Computed values

With RPBE//rev-vdW-DF2, we obtain for CH2CH* + O* -> CH2C* + OH* on Ru (10-11) an activation energy E_a (reference: reactants adsorbed separately) of 1.16 eV. Calculations on CH2CH* + O* -> C2H2* + OH* on Mo (110) with r2SCAN+rVV10//rev-vdW-DF2 (remark: the same calculation in rev-vdW-DF2 missed its lab check; a lower path, on which other bonds change too, may exist) yield an activation energy E_a (reference: reactants adsorbed separately) of 1.39 eV.